Calculated properties

amorphous BN0.78O0.33 deposited on 4H-SiC / r2SCAN with hybrid band edges (remark: a learned potential made the glass; this method failed a lab check: barrier for electrons) / conduction band step from 4H-SiC to BN0.78O0.33: 2.566 eV
TiNi/3C-SiC(100) stack / r2SCAN with HSE06 band edges (remark: this method failed its lab check) / Schottky barrier Φn: 0.38 eV / Schottky barrier Φp: 1.84 eV
film of cubic Cu(111) on monoclinic ZrO2(110) / r2SCAN+rVV10 with HSE06 band edges (remark: this method failed a lab check: a barrier's change between two metals on one substrate) / Schottky barrier Φn: 1.76 eV / Schottky barrier Φp: 3.45 eV; vs expt.: Cu on ZrO2: Schottky barrier for electrons 3.25 eV (ALD film on (100) Si, internal photoemission)
AuCu3/AlGaN2(10-10) stack / r2SCAN with HSE06 band edges (remark: this method failed its lab check) / Schottky barrier Φn: 2.15 eV / Schottky barrier Φp: 2.04 eV